First-principles data

dielectric-dependent range-separated hybrid r2SCAN gives an adatom of H on free-standing monolayer MoS2 (2H) under 4% biaxial tension a favoured charge state q for E_F in the middle of the gap of 1 e, a most positive thermodynamically stable charge of 1 e and a lowest thermodynamically stable charge state of 0.00 e.
r2SCAN+rVV10 predicts that Cr_S in free-standing monolayer 2H-WS2 has a favoured charge state q for E_F in the middle of the gap of 0.00 e.